DFT results

orthorhombic LaBiAl2S6 in Pmn2_1 was studied in Meep, on r2SCAN with the gap of HSE06, where its extinction ratio of the wire grid at 248 nm equals 45.5 dB and its WGP transmission T (λ = 248 nm) equals 39 %.
orthorhombic Y2Bi12O14(TeO3)4Te2S in Fmm2 was studied in Meep, on r2SCAN+rVV10 with the gap of HSE06, where its extinction ratio of the wire grid at 248 nm equals 52.2 dB and its WGP transmission T (λ = 248 nm) equals 41 %.